First-principles data

## MgNa<sub>2</sub>Nb<sub>4</sub>O<sub>8</sub> [P2/m]
r2SCAN results
net magnetic moment μ: 0.00 μB per atom

## PaS [Fm-3m]
r2SCAN results
cell volume per atom: 21.0 Å3/atom